Calculated properties

Within PBE, sodium chloride (NaCl) is found to have a D$_{calc}$ of 2.103 g/cm³, an average nearest-neighbor distance of 2.847 Å, a unit cell dimension a of 5.693 Å and an average distance from the Cl site to its 6 nearest neighbors of 2.847 Å. In experiments on NaCl (Fm-3m), the density is 2.16 g/cm³ (halite, 298 K) and a = 5.64 Å (halite).